At the EAM (force field) level, rhombohedral Co₂Pt₃Ni₂ (R3m) shows a lowest zone-center optical phonon frequency (negative if imaginary) of 37.48 1/cm.
According to r²SCAN, cubic VAg₃ (Pm3̄m) has a N(E) within ~0.2 eV of E_F of 0.507 states/eV per atom, an avg. Fermi velocity v_F of 3.887 10⁵ m/s, a spin polarization near E_F of 26.10 % and a maximum site-projected spin moment of 2.798 μB.
According to HSE, cubic BaBi₂ (Fd3̄m) has a formation energy per atom of -0.65 eV/atom.
At the r²SCAN level, tetragonal Co₂Al₂Cu₃ (I4mm) shows a net magnetization of 0.33 Bohr magnetons per atom.
At the WC level, trigonal InAl₅As₄P₂ (P3m1) shows a threshold energy for strong absorption (10 per micrometer) of 2.636 eV, a power reflection coefficient at 589 nm of 33.55 %, an index of refraction n for 589 nm light of 3.747, an extinction coefficient k at 589 nm of 0.136, an index of refraction n for 193 nm light of 1.123 and an extinction coefficient k at 193 nm of 2.571.
At the PET-OMat-S (machine-learned potential) level, rhombohedral Fe₃Cu₃C₂ (R32) shows a formation energy per atom of 0.30 eV/atom.
According to r²SCAN, tetragonal Y₂Fe₂O₅ (P4₂/m) has a N(E) within ~0.4 eV of E_F of 0.247 states/eV per atom, a spin polarization near E_F of -66.34 % and a maximum site-projected spin moment of 3.514 μB.
According to PET-OMat-S (machine-learned potential), orthorhombic HfTaW₂Si₄ (Pmmm) has a formation energy per atom of -0.08 eV/atom.